PBE gives hafnium(IV) silicate (space group Ima2, No. 46) a mean electron effective mass of 0.80 m_e.